Simulation summary

[DFT (r2SCAN)] Ag2O2Pd in C2/m: elastic stiffness C44 = 20.0 GPa, elastic stiffness C55 = 28.1 GPa, elastic stiffness C66 = 6.4 GPa, elastic stiffness C15 = -33.9 GPa, elastic stiffness C25 = 4.4 GPa, elastic stiffness C35 = -7.7 GPa
[r2SCAN+rVV10] Br12CSc7 in R3: elastic stiffness C11 = 63.2 GPa, elastic stiffness C12 = 16.8 GPa, elastic stiffness C13 = 16.0 GPa, elastic stiffness C33 = 70.6 GPa, elastic stiffness C44 = 23.4 GPa, elastic stiffness C14 = 0.2 GPa
[DFT (r2SCAN)] Ta2V3Mo in R-3m: elastic stiffness C11 = 333 GPa, elastic stiffness C12 = 160 GPa, elastic stiffness C13 = 168 GPa, elastic stiffness C33 = 354 GPa, elastic stiffness C44 = 89.8 GPa, elastic stiffness C14 = 5.2 GPa
[DFT (r2SCAN)] AgLaO8S2 in P-1: elastic stiffness C45 = 2.1 GPa, elastic stiffness C46 = 4.7 GPa, elastic stiffness C56 = -2.9 GPa